First-principles data

Task: estimate the DFT-r2SCAN result for the (331) facet of Heusler LuPd$_{2}$In (space group Fm$\bar{3}$m, no. 225).
Answer: WF 4.02 eV

Task: estimate the DFT-r2SCAN result for the (100) facet of Mg$_{7}$Tl$_{5}$ (space group Cmmm, no. 65).
Answer: WF 3.74 eV

Task: estimate the DFT-r2SCAN result for the (111) surface of TaWB (space group Cmcm).
Answer: WF 4.76 eV

Task: estimate the DFT-r2SCAN result for the (20$\bar{2}$1) facet of SrAu$_{5}$ (space group P6/mmm, no. 191).
Answer: WF 3.86 eV

Q: What does r²SCAN+rVV10 give for the (111) facet of Ba$_{3}$LaS$_{4}$ (space group P2/c, no. 13)?
A: The WF is 1.72 eV.

Task: estimate the DFT-PBEsol result for the (170) facet of Hf$_{2}$CuSi$_{4}$ (space group Cmcm, no. 63).
Answer: WF 4.39 eV

Task: estimate the r²SCAN+rVV10 result for the (010) surface of CaB2C6 (space group Fmm2).
Answer: WF 2.55 eV

Task: estimate the DFT-r2SCAN result for the (210) facet of Mo$_{2}$RhB$_{2}$ (space group Pnnm, no. 58).
Answer: WF 4.27 eV

Q: What does DFT-r2SCAN give for the (112) facet of SrCdAl$_{3}$ (space group I$\bar{4}$m2, no. 119)?
A: The WF is 3.91 eV.

Q: What does DFT-r2SCAN give for the (111) surface of VRh3 (space group Pm-3m)?
A: The WF is 5.05 eV.

Task: estimate the DFT-r2SCAN result for the (111) surface of CaSn3 (space group Pm-3m).
Answer: WF 3.60 eV

Q: What does DFT-r2SCAN give for the (310) facet of Mg$_{2}$AgAl (space group Cmcm, no. 63)?
A: The WF is 3.68 eV.

Q: What does DFT-PBEsol give for the (001) facet of HfVGe (space group I4/mmm, no. 139)?
A: The WF is 3.23 eV.

Task: estimate the r²SCAN+rVV10 result for the (100) surface of BaAgInSn2 (space group I-4m2).
Answer: WF 3.64 eV

Q: What does DFT-r2SCAN give for the (110) facet of Co$_{8}$N (space group Fm$\bar{3}$m, no. 225)?
A: The WF is 4.52 eV.

Q: What does DFT-r2SCAN give for the (213) facet of Pd$_{3}$Hg (space group I4/mmm, no. 139)?
A: The WF is 4.79 eV.